First-principles data

GaSb3S2Se2Te2 (Cm) | PET-MAD-S 1.6 (machine-learned potential) (remark: doubtful: it includes the strain energy of another functional's geometry) | formation enthalpy: -0.3 eV/atom